Calculations on nitrogen incorporated on the oxygen sublattice in monoclinic HfO2 (charge 0, spin 1/2, on the O site with 3 Hf at a mean 2.08 Å, about C1 symmetry, nucleus: Hf with 6 O at 2.03 to 2.25 Å and 1 N at 2.18 Å, 2.18 Å from the atom with the most spin) with DD-PBE0 on HSE06 geometries (remark: this charge is never the stable one; the isotropic part lacks core polarization) yield a ¹⁷⁷Hf isotropic hyperfine parameter a_iso of -18.3 MHz and a ¹⁷⁷Hf dipolar HFC A_dip (A∥ = A_iso + 2A_dip) of -0.65 MHz.